DFT results

* Au(111) (clean surface), ordered monolayer of the phosphonic acid C4H11O3P (R-PO(OH)2 → RPO3H* + ½ H2, R = butyl), molecular coverage 4.58 nm⁻², 1 per periodic cell: rev-vdW-DF2 (remark: this kind of calculation missed its lab check; such tilts were far too large; without the herringbone reconstruction) tilt angle of the tails relative to the surface normal 42 deg
* indium phosphide (space group F$\bar{4}$3m), [110] tensile deformation with full transverse and shear relaxation: PBEsol true stress at 1% tensile strain 0.87 GPa, true stress at 2.5% tensile strain 2.09 GPa, true stress at 5% tensile strain 3.97 GPa, true stress at 7.5% tensile strain 5.63 GPa, true stress at 10% tensile strain 7.06 GPa, true stress at 12.5% tensile strain 8.26 GPa
* wurtzite AlN with 16.7% Ca and 16.7% Ti on the cation sublattice, (0001) epitaxial film, +3% biaxial strain, alloy modeled by one Al$_{32}$Ca$_{8}$Ti$_{8}$N$_{48}$ SQS: PBEsol (remark: the same calculation in r2SCAN+rVV10 missed its lab check) thickness-mode electromechanical coupling coefficient kt² 22.1 %
* tungsten (space group Pm$\bar{3}$n), vacancy-mediated migration of aluminum, replacing tungsten, with a tungsten-site vacancy as its partner: PBEsol on r²SCAN geometries (remark: not checked against measurements) E$_{m}$ along [010] 2.73 eV, upper bound on the migration barrier for three-dimensional diffusion 2.74 eV, highest transition-state energy among the impurity hops, referenced to the ground-state impurity–vacancy complex 2.36 eV, solute–vacancy binding energy (positive = attractive) 0.08 eV
* F/NH-terminated β-Si$_{3}$N$_{4}$(0001) surface (6.0 F and 6.0 NH per nm²) after replacement of 2.0 N atoms per nm² with 3 F each, reaction N(surface) + 3/2 F2(g) → 3 F(surface) + 1/2 N2(g), surface unit cell of 1.50 nm²: HSE06//r²SCAN+rVV10 (remark: not checked against measurements; a rebuilt layer, which a real surface needn't reach) mean differential reaction energy over the range from zero to this coverage -9.88 eV
* CH$_{3}$C(N)NCO adsorbed on the Cu (111) facet: rev-vdW-DF2 net adsorbate charge (Bader partitioning of the electron density) -0.52 e, ΔWF on adsorption, 0.9 nm² per adsorbate -0.61 eV, top harmonic vibrational frequency of the adsorbed species 3039 cm^-1
* Si$_{27}$C$_{18}$O$_{45}$H$_{54}$ supercell representing low-k OSG (SiCOH) with 2 terminal methyls per 3 Si, reaction Si-CH3 + HF → Si-F + CH4 of one molecule with one Si-CH3 bond, transition state for one representative 1.83 Å Si–C bond, attacked Si coordinated by 3 O and 1 C, leaving C by 3 H and 1 Si at 110°, 110° and 113° to that bond: r²SCAN+rVV10 (remark: the glass is a bond-switching model) net charge on the attacked Si by Bader partitioning 3.22 e, Bader charge on the leaving C atom -0.76 e, AIM charge on the fluorine atom from the reactant molecule -0.79 e, q$_{Bader}$(transferred H) 0.43 e
* germanium (space group Fd$\bar{3}$m), under (111)[11$\bar{2}$] shear, all other stress components relaxed: PBEsol (remark: the same calculation in r2SCAN missed its lab check) ideal shear strength (first maximum of the true stress) 4.74 GPa
* 3C-SiC (F-43m) with Bi on 3.12% of the Si sites (1.5×10²¹ cm⁻³), periodic array of neutral dopants, at the undoped r2SCAN lattice, no spin-orbit coupling: TASK on r²SCAN geometries (remark: not checked against measurements) free electrons per dopant 1
* amorphous SiO2 between Ru(0001) electrodes with 1.1 more O per nm², Si atom (bonded to 4 O at 1.62 to 1.67 Å; 5.0 Å into the amorphous SiO2 from the electrode's outer plane) in a stack: PBEsol ΔSCF on r²SCAN geometries (remark: atoms' shifts narrowly missed their lab check; one small model of the interface; the shift's zero is unsure by a few tenths of an eV; the frozen core made Si's shifts 12% too large in test molecules) Si 2p core-level shift with respect to the mean binding energy in a-SiO$_{2}$ 3–5.5 Å from the metal -0.22 eV, initial-state shift of the silicon 2p binding energy from its average in the amorphous SiO$_{2}$ at distances of 3 to 5.5 Å from the metal -0.21 eV, final-state (relaxation) component of the Si 2p chemical shift referenced to the mean peak position in amorphous SiO$_{2}$ at 3 to 5.5 Å from the metal -0.01 eV
* silicon (001) (clean, 2x1 reconstruction), band of the Si-H stretch of SiH2 bonded to C and Si (2 modes per cell) at the reacting site after the step SiH3CH3(g) → SiH2CH3* + H* (at the two atoms of one dimer (bare Si and bare Si)), 2.4 nm² supercell: rev-vdW-DF2 (remark: the product may have lower forms) ω$_{harm}$ (intensity-weighted mean) 2104 cm^-1
* Al2O3 (space group R-3c), corundum-type structure, in tension along [10-10], other stresses relaxed: r2SCAN lateral strain ε$_{lat}$ parallel to [$\bar{1}$2$\bar{1}$0] at 1% axial extension -0.3 %, lateral strain ε$_{lat}$ parallel to [$\bar{1}$2$\bar{1}$0] at 2.5% axial extension -0.7 %, lateral strain ε$_{lat}$ parallel to [$\bar{1}$2$\bar{1}$0] at 5% axial extension -1.5 %, lateral strain ε$_{lat}$ parallel to [$\bar{1}$2$\bar{1}$0] at 7.5% axial extension -2.4 %, lateral strain ε$_{lat}$ parallel to [$\bar{1}$2$\bar{1}$0] at 8.8% axial extension -2.9 %, lateral strain ε$_{lat}$ parallel to [$\bar{1}$2$\bar{1}$0] at 10% axial extension -3.4 %
* hydroxylated monoclinic ZrO2(-111), with 4.5 bridging OH per nm², tetrakis(dimethylamido)hafnium adsorbed on a full inhibitor layer of aniline (bound by aniline + OH* → C6H6N* + H2O; 2.3 per nm²), less one molecule per cell,, 1.33 nm² cell, gas at 10 Pa: transition-state theory on rev-vdW-DF2//r²SCAN+rVV10 (remark: not checked against measurements; with estimated vibrations) log10 of the fractional coverage of physisorbed or chemisorbed intact molecules in equilibrium with the gas at 250 °C, not counting reactions -7.4
* beta-gallium oxide, sulfur hopping between interstitial positions, path: the lowest for long-range travel along one line, charge 0: PBEsol (remark: a rival form or path lies close; not checked against measurements) ΔP$_{min}$, lowest principal value of the transition-state elastic dipole tensor less the orientational average of the ground-state one (P > 0 for expansion) -9.0 eV, middle eigenvalue of ΔP = P$_{saddle}$ − ⟨P$_{ground}$ state⟩, with ⟨ ⟩ the average over orientations (positive for lattice expansion) -4.0 eV, highest principal value of the activation elastic dipole tensor (saddle point minus orientation-averaged ground state, positive for expansion) 3.5 eV
* fourth transition state in the aqueous cleavage of the Si-O bond of Si(OH)2F-OSi(OH)3 (a cluster model of SiO2) by acid hydrolysis with H3O⁺, 3 further explicit waters, etchant at 1 mol/L, associative path; at this point: Si-O breaks: ωB97M-V/SMD//B3LYP-D4 WBI of the Si–O bond to the leaving group 0.23, q$_{IAO}$(central Si) 1.96 e, IAO-derived partial atomic charge on the O being displaced -0.87 e
* monoclinic (P21/c) HfO2 with Mg on 3.12% of the cation sites and compensating vacancies on 1.56% of the O sites, clamped to the polar phase's (111) plane at -1% biaxial strain, in its own lowest orientation, one quasi-random Hf31MgO63 cell: LDA (remark: not checked against measurements; the monoclinic phase is strongly distorted) shortest pseudocubic lattice parameter 4.992 Å, intermediate pseudocubic lattice constant 5.107 Å, largest of the three pseudocubic cell lengths 5.301 Å
* aluminum (space group Fm$\bar{3}$m), freestanding 0.69-nm-thick (111)-oriented thin film, slab of 3 atomic layers, ordered F adlayer (7.3 atoms/nm²) on the top surface, 300 K, transport along [1$\bar{2}$1]: r2SCAN (remark: not checked against measurements; partly reconstructed from the ideal cut) width-normalised ballistic conductance for a chemical potential shift of -0.2 eV 12.6 G₀/nm, width-normalised ballistic conductance for a chemical potential shift of -0.1 eV 12.7 G₀/nm, width-normalised ballistic conductance for a chemical potential shift of +0.1 eV 13.4 G₀/nm, width-normalised ballistic conductance for a chemical potential shift of +0.2 eV 13.4 G₀/nm
* the reaction Al(C2H5)2(MeCp)* → Al(C2H5)(MeCp)* + C2H5* on Al/Sc-terminated Al3Sc(111): harmonic transition-state theory on rev-vdW-DF2 (remark: this method missed its lab check on barriers) log10 k$_{f}$(200 °C) in s⁻¹ 7.0, log10 k$_{f}$(300 °C) in s⁻¹ 7.9, log10 k$_{f}$(400 °C) in s⁻¹ 8.6, log10(k$_{rev}$/s⁻¹) at 300 °C, per site at unit coverages 6.9, log10 of the reactive sticking probability at 300 °C 0.0
* surface reaction cyclo[C(C(CH$_{2}$)(CH$_{3}$))CHCHC(CH$_{3}$)CHCH](a) → cyclo[C(C(CH$_{2}$)$_{2}$)CHCHC(CH$_{3}$)CHCH](a) + H(a) on the Ru(10$\bar{1}$5) facet: RPBE//rev-vdW-DF2 (remark: not checked against measurements) energy of reaction with all species adsorbed separately 0.07 eV
* hafnium silicon telluride (space group P4/nmm), at the r2SCAN equilibrium geometry: r²SCAN + Boltzmann transport with a constant mean free path (remark: this method missed its lab check; without dispersion, so weakly bound layers or chains may lie too far apart; so anisotropic that a polycrystal's value can lie far from the mean) normal Hall coefficient at 295 K (low field along a, negative for n-type conduction) -9.60 ×10⁻¹⁰ m³/C, low-field ordinary Hall coefficient R$_{H}$ at 295 K for B ∥ c 0.568 ×10⁻¹⁰ m³/C, direction-averaged initial slope dρ_H/dB of the ordinary Hall resistivity at 295 K (negative if electron-like) -6.21 ×10⁻¹⁰ m³/C
* anatase-type TiO$_{2}$ containing 1 interstitial H and 1 O-site N for every 16 formula units, lowest-energy configuration found, zero stress, space group Pm, axes of the ideal anatase cell with a ≤ b: r²SCAN+rVV10 (remark: not checked against measurements) lattice parameter a 3.772 Å, b 3.785 Å, unit cell parameter c 9.540 Å, volume per formula unit 34.05 Å³, max. cell-angle deviation from 90° 0.2 deg
* interstitial hydrogen near the SiO$_{2}$-on-Si$_{0.5}$Ge$_{0.5}$(001) interface, Si$_{0.5}$Ge$_{0.5}$ strained to Si, Si$_{0.5}$Ge$_{0.5}$, 2.1 Å from interface 1, bonding to Si: 2 at charge +1, 1 at charge -1: r2SCAN (remark: one site in one model; its depth differs with its charge; the same calculation in HSE06 missed its lab check) trap energy E$_{T}$ − E$_{V}$ for the +1/-1 transition, with respect to the Si$_{0.5}$Ge$_{0.5}$ valence band 0.09 eV
* L12 Al3Sc(111) / 4 atomic planes of rock-salt TiN(001) / L12 Al3Sc(111) junction, aligned leads, parallel close-packed directions, layers given bottom to top with 3, 10 and 3 surface cells, strained no more than 2.3%: PBEsol + Landauer transport (remark: the same calculation in r2SCAN missed its lab check on sharp joins of pure metals; an idealized interface) specific resistance (resistance × area) 4.53 fΩ m², mean reflection coefficient for electrons 71.2 %, area-normalised Landauer conductance, G/A 0.1571 ×10¹⁵ S/m²
* Si$_{0.5}$Ge$_{0.5}$(100)-(2×1):Cl (one Cl per dimer atom), etch step (*Ge)2(*GeCl)SiCl + HCl(g) → (*Ge)2SiCl2 + *GeHCl (HCl breaking the Si-Ge dimer bond), central Si with r(Si–Cl) = 2.04 Å and r(Si–Ge) = 2.38, 2.39, 2.46 Å before reaction, scissile bond 2.46 Å, A$_{cell}$ = 1.22 nm²: rev-vdW-DF2//r²SCAN+rVV10 (remark: r2SCAN+rVV10 missed its lab check on barriers; one random arrangement of the alloy) reaction barrier measured from the adsorbed initial state 1.54 eV, E(TS) − E(separated reactants) 1.38 eV, reverse barrier 1.46 eV, overall barrier height (largest energy of any state relative to any preceding state) 1.54 eV